Computed values

Formula, Symmetry, Case, Method, Remark, Result
Mn2AuC, R-3m, "(11-20) surface, 8.6 Å film", GGA-PBEsol, -, mean NN distance 2.102 Å; vertical distance between the film's topmost and bottommost nuclei 7.073 Å; shortest interatomic distance d_min 1.878 Å
RuMo2Te4, P-1, "(010)-oriented surface, 13.9 Å thick film", r²SCAN, -, mean NN distance 2.666 Å; vertical distance between the film's topmost and bottommost nuclei 12.51 Å; shortest interatomic distance d_min 2.603 Å
Sn2AuPd8, C2/m, "(001)-oriented surface, 12.1 Å thick film", r²SCAN, -, mean NN distance 2.703 Å; vertical distance between the film's topmost and bottommost nuclei 11.26 Å; shortest interatomic distance d_min 2.668 Å
Al3CuCo2, P4/mmm, "(101)-oriented surface, 10.8 Å thick film", GGA-PBEsol, -, mean NN distance 2.427 Å; vertical distance between the film's topmost and bottommost nuclei 9.709 Å; shortest interatomic distance d_min 2.341 Å
PbMgSe2, C2/m, "(100)-oriented surface, 4.0 Å thick film", HSE, -, mean NN distance 2.563 Å; vertical distance between the film's topmost and bottommost nuclei 2.374 Å; shortest interatomic distance d_min 2.490 Å
FeRuZrSc, F-43m, "(110)-oriented surface, 6.7 Å thick film", GGA-PBEsol, -, mean NN distance 2.673 Å; vertical distance between the film's topmost and bottommost nuclei 4.694 Å; shortest interatomic distance d_min 2.625 Å
TaW4Ir5, P4/mmm, "(110) surface, 7.8 Å film", r²SCAN, -, mean NN distance 2.666 Å; vertical distance between the film's topmost and bottommost nuclei 6.245 Å; shortest interatomic distance d_min 2.628 Å
SnCo2Zr2, Cmmm, "(100)-oriented surface, 7.8 Å thick film", r²SCAN, -, mean NN distance 2.526 Å; vertical distance between the film's topmost and bottommost nuclei 6.160 Å; shortest interatomic distance d_min 2.458 Å
Al4NiSc, P2_1/m, "(110)-oriented surface, 7.6 Å thick film", r²SCAN, -, mean NN distance 2.477 Å; vertical distance between the film's topmost and bottommost nuclei 6.768 Å; shortest interatomic distance d_min 2.298 Å
CuY6Se3S2, C2/m, "(010)-oriented surface, 11.9 Å thick film", r²SCAN, -, mean NN distance 2.746 Å; vertical distance between the film's topmost and bottommost nuclei 10.30 Å; shortest interatomic distance d_min 2.603 Å
Hf4Se, I-42d, "(100)-oriented surface, 8.2 Å thick film", r²SCAN, -, mean NN distance 2.940 Å; vertical distance between the film's topmost and bottommost nuclei 6.131 Å; shortest interatomic distance d_min 2.915 Å
AuNaO2, Cmcm, "(100)-oriented surface, 3.6 Å thick film", HSE, -, mean NN distance 2.046 Å; vertical distance between the film's topmost and bottommost nuclei 1.435 Å; shortest interatomic distance d_min 1.979 Å
Ni2NpGe2, I4/mmm, "(100)-oriented surface, 6.0 Å thick film", GGA-PBEsol, not the ground state, mean NN distance 2.412 Å; vertical distance between the film's topmost and bottommost nuclei 4.260 Å; shortest interatomic distance d_min 2.239 Å
CuZr2Si4, Cmcm, "(001)-oriented surface, 3.7 Å thick film", r²SCAN, -, mean NN distance 2.420 Å; vertical distance between the film's topmost and bottommost nuclei 2.716 Å; shortest interatomic distance d_min 2.244 Å
Ta8Ti, I4/mmm, "(100)-oriented surface, 19.6 Å thick film", r²SCAN, -, mean NN distance 2.807 Å; vertical distance between the film's topmost and bottommost nuclei 17.78 Å; shortest interatomic distance d_min 2.731 Å
Ga3PtRu2, -, "(010) slab, roughly 13 Å in thickness, a {110} face of the cubic parent, outermost ruthenium substituted with iridium", GGA-PBEsol, -, mean NN distance 2.577 Å; thickness d from the bottommost to the topmost atom 11.15 Å; separation between a replacement atom and the closest atom in the rest of the thin film 2.529 Å
WTaSe4, Pmma, "ultrathin sheet, N = 2 layers", r2SCAN+rVV10, -, mean NN distance 2.547 Å; thickness d from the bottommost to the topmost atom 9.862 Å; mean interlayer d-spacing 6.493 Å
Sn2CeMg, I-42m, "(101)-oriented surface, 13.5 Å thick film", GGA-PBEsol, -, mean NN distance 3.035 Å; vertical distance between the film's topmost and bottommost nuclei 12.95 Å; shortest interatomic distance d_min 2.959 Å
NiRuWSi3, R3m, "(11-20)-oriented surface, 7.8 Å thick film", r²SCAN, -, mean NN distance 2.325 Å; vertical distance between the film's topmost and bottommost nuclei 6.207 Å; shortest interatomic distance d_min 2.183 Å
NiNaO2, Pmmn, "(010)-oriented surface, 11.3 Å thick film", r²SCAN, -, mean NN distance 1.987 Å; vertical distance between the film's topmost and bottommost nuclei 9.308 Å; shortest interatomic distance d_min 1.850 Å
CsCl-type ZnSc, -, "(110)-oriented surface, 7.0 Å thick film", r²SCAN, -, mean NN distance 2.860 Å; vertical distance between the film's topmost and bottommost nuclei 4.717 Å; shortest interatomic distance d_min 2.833 Å
NiRuTa2Si2, R3m, "(11-20)-oriented surface, 10.2 Å thick film", r²SCAN, -, mean NN distance 2.409 Å; vertical distance between the film's topmost and bottommost nuclei 8.205 Å; shortest interatomic distance d_min 2.281 Å
InNi2Mg, -, "(10-10) slab, thickness t ≈ 11 Å (ordered-cell indices), Tl substitution at the outermost In sites", GGA-PBEsol, -, mean NN distance 2.453 Å; thickness d from the bottommost to the topmost atom 9.969 Å; separation between a replacement atom and the closest atom in the rest of the thin film 2.628 Å
CsICl6, R-3m, "(11-20)-oriented surface, 20.0 Å thick film", HSE, -, mean NN distance 2.615 Å; vertical distance between the film's topmost and bottommost nuclei 18.91 Å; shortest interatomic distance d_min 2.443 Å
Ga6Y, P4/nbm, "(101)-oriented surface, 9.2 Å thick film", GGA-PBEsol, -, mean NN distance 2.592 Å; vertical distance between the film's topmost and bottommost nuclei 8.696 Å; shortest interatomic distance d_min 2.467 Å
Sc2Hf3N4, P-3m1, "(10-11) surface, 5.4 Å film", r²SCAN, -, mean NN distance 2.097 Å; vertical distance between the film's topmost and bottommost nuclei 4.466 Å; shortest interatomic distance d_min 2.003 Å
ZnPdPtSc, I-4m2, "(100)-oriented surface, 8.2 Å thick film", r²SCAN, -, mean NN distance 2.664 Å; vertical distance between the film's topmost and bottommost nuclei 6.604 Å; shortest interatomic distance d_min 2.622 Å
Zn2IrTa, F-43m, "(110)-oriented surface, 8.7 Å thick film", r²SCAN, -, mean NN distance 2.564 Å; vertical distance between the film's topmost and bottommost nuclei 7.787 Å; shortest interatomic distance d_min 2.525 Å
In3AsSb2, C2/m, "(010)-oriented surface, 8.9 Å thick film", r²SCAN, -, mean NN distance 2.824 Å; vertical distance between the film's topmost and bottommost nuclei 6.291 Å; shortest interatomic distance d_min 2.413 Å
Al3In2RhY3, P-62m, "(10-10)-oriented surface, 6.2 Å thick film", r²SCAN, -, mean NN distance 2.751 Å; vertical distance between the film's topmost and bottommost nuclei 4.795 Å; shortest interatomic distance d_min 2.645 Å
Y2GeSb, Cmcm, "(001) surface, 4.1 Å film", r²SCAN, -, mean NN distance 2.846 Å; vertical distance between the film's topmost and bottommost nuclei 2.819 Å; shortest interatomic distance d_min 2.595 Å
Mo3Zr2Si4, P2_1/c, "(010)-oriented surface, 6.7 Å thick film", r²SCAN, -, mean NN distance 2.523 Å; vertical distance between the film's topmost and bottommost nuclei 5.335 Å; shortest interatomic distance d_min 2.372 Å